Computed values

Formula  Symmetry  Case  Theory  Lowest optical-branch frequency at the BZ center (negative for an imaginary mode) [cm^-1]  Isotropic average of the lattice thermal conductivity tensor at 300 K [W/(m K)]  Phonon thermal conductivity κph in the plane normal to c at 300 K [W/(m K)]  Lattice thermal conductivity κL along c at 300 K [W/(m K)]  Lattice thermal conductivity (κxx + κyy + κzz)/3 at 300 K with one isotope per element [W/(m K)]
tetragonal ordered Ga0.2Al0.8P  I-4  ε_biax = +0.8% in the (001) plane  DFT-PBEsol  131.9  35.49  36.06  34.33  36.18